DFT results

Task: estimate the LAK on r2SCAN geometries result for an O atom (bonded to 2 In and 1 Ga; 3.23 Å from the defect) at an O vacancy (charge 0; the missing O was bonded to 1 In and 2 Zn; nearest metals Zn at 1.6 Å, In at 1.8 Å, Zn at 2.1 Å, Zn at 3.8 Å and In at 4.0 Å) in amorphous InGaZnO4 with a low mass density of 5.24 g cm⁻³ (remark: such values missed their lab check; a learned potential made the glass).
Answer: quadrupole coupling C_Q of ¹⁷O 4.25 MHz